Pb4CdS4Se in Cm by GLLB-SC => calculated direct gap Eg,dir 1.623 eV
WNbZr2C4 in C2/m, +2.4% axial strain along [100] at fixed cross-section by r²SCAN => DOS near EF (about ±0.2 eV) 0.311 states/eV per atom, strain-induced change in total energy 10.77 meV per atom, longitudinal stress in uniaxial tension (+) or compression (−) 12.23 GPa
KMgSb in P4/nmm, -4.5% biaxial strain in the (001) plane, other dimensions held by HSE06@PBE => calculated band gap 2.11 eV
GaAl2PAs2 in P3m1, +1.5% uniaxial strain along [0001], other dimensions held by r²SCAN => me* 0.34 mₑ
Cu3Co in Cmmm by PET-OMat-S (machine-learned potential) => enthalpy of formation 0.12 eV per atom
high-temperature tetragonal CuLa2O4, ε_biax = +1.2% in the (110) plane by PBEsol => out-of-plane strain normal to (110) -1.197 %
SnSi7C4Ge4 in P3m1, +0.8% biaxial strain in the (0001) plane by GFN1-xTB (tight binding) => atomic volume 17.2 Å^3/atom
CoNi2Si6 in Immm, -0.5% biaxial strain in the (001) plane by MACE-MPA-0 (machine-learned potential) => strain-induced change in total energy 0.606 meV per atom, ⟨σ∥⟩ (tension positive) -1.478 GPa
GeSi3O8 in P2/m, ε_biax = -2% in the (010) plane by r²SCAN => calculated band gap 5.04 eV
Zn2As3I in C2/c, +0.75% uniaxial strain along [010] by HSE06@PBE => calculated band gap 1.58 eV
Al3Ti2C4 in P6_3/mmc, in the unit cell of Zr2Al3C4 by PW91 => DOS near EF (about ±0.4 eV) 0.189 states/eV per atom
RuSrO3 in I4/mcm by MACE-MPA-0 (machine-learned potential) => min. optical phonon freq. at Γ (imag. as negative) -66.77 1/cm
IrPt7 in Cmmm by PBEsol => lattice constant a 5.531 Å, unit-cell edge length b 11.04 Å, c-axis length 3.906 Å, volumetric mass density 21.69 g/cm^3, average nearest-neighbor distance 2.740 Å, shortest bond length from Pt to its first coordination sphere 2.733 Å
AlInP2 in P-4m2, in the unit cell of GaAlP2 by MACE-MPA-0+D3(BJ) (machine-learned potential) => elastic stiffness c44 47.43 GPa
Cs2PNO6 in Pm, ε_biax = +1% in the (100) plane by PBE0@PBE => calculated direct gap Eg,dir 5.850 eV
Ca3AsSb in Pmm2 by PBE => GH 10.22 GPa, E_Hill 27.36 GPa, ν (Hill average) 0.338, longitudinal wave speed cL in a polycrystal 3.816 km/s, polycrystalline shear wave velocity 1.888 km/s